Formula & Symmetry & Method & Electrons per atom (filled shells, La 5d) & Band centre from the Fermi level (filled shells, La 5d) [eV] & Electrons per atom (filled shells, La 4f) & Band centre from the Fermi level (filled shells, La 4f) [eV] & Electrons per atom (filled shells, In 5s) & Band centre from the Fermi level (filled shells, In 5s) [eV] \\
\hline
LaIn$_{3}$ & #139 & DFT (r2SCAN) & 2.5 & -1.94 & 0.1 & -1.27 & 1.2 & -4.99 \\